Calculated properties

intermetallic Ti₂Pt₃Cu₃ (R32), Zn_Pt, substitution level 1/12
functional: hybrid DFT (HSE06)
remark: doubtful: it includes the strain energy of another functional's geometry
substitution energy: 1.1 eV

MgCe2Cu2 (P4/mbm), (100) surface, 7.7 Å film
functional: DFT-PBEsol
mean distance to the nearest neighbour: 2.728 Å
distance between the film's outermost nuclei: 6.349 Å
shortest distance between two atoms: 2.593 Å

Mg₃S₂Te₄Zn₃ (Cm), Te_Zn⁰ (site 2 of 3), 36-site supercell
functional: DFT-PBEsol
calculated widest gap near the Fermi level: 0.883 eV
calculated gap between filled and empty levels: 0.883 eV

MgNi₂H₃ (magnesium nickel hydride) (Cmce)
functional: DFT (r2SCAN)
formation energy: -0.2 eV/atom

intermetallic ZrIr₆Al₅(010) surface (Cmmm), 12.5-Å-thick slab
functional: SCAN+rVV10
work function: 5.2 eV

intermetallic Ti₂In (Cmcm), Mg_In, substitution level 1/12
functional: r2SCAN+SOC
density of states within about 0.4 eV of the Fermi level: 1.015 states/eV per atom

InGa2P3 (P3m1), neutral Ga vacancy (site 1 of 4), 36-atom cell
functional: DFT (r2SCAN)
remark: doubtful: the moment doesn't fit the electron count, so bands are partly filled on this k-mesh
calculated widest gap near the Fermi level: 0.744 eV
calculated gap between filled and empty levels: 0.000 eV

MgZrCo4 (F-43m), neutral Zr-on-Co antisite, 24-atom cell
functional: DFT (r2SCAN)
density of states within about 0.4 eV of the Fermi level: 0.816 states/eV per atom
spin polarisation near the Fermi level: -41.01 %
net spin moment of the cell: 17.91 μB
largest spin moment on one atom: 1.649 μB

MgZr9In2 (P4/mmm), neutral In vacancy, 24-atom cell
functional: hybrid DFT (HSE06)
density of states within about 0.4 eV of the Fermi level: 0.871 states/eV per atom

In₂F₃ (indium fluoride) (C2/m)
functional: LAK
calculated smallest direct gap: 2.424 eV

NiTa2O6 (P42/mnm), V substituting for Ta, 1 in 8
functional: DFT (r2SCAN)
lattice constant a: 4.714 Å
lattice constant c: 9.021 Å
mean distance from the doped site to its 6 nearest neighbours: 1.915 Å
change in volume per atom: -1.259 %

intermetallic Au₅Ag₆Ga (C2/m), Ag_Au⁰ (next to 6 Ag, 4 Au and 2 Ga), relative to the pure elements, supercell of 36 atoms
functional: DFT (LDA)
remark: doubtful: it includes the strain energy of another functional's geometry
formation energy: 0.1 eV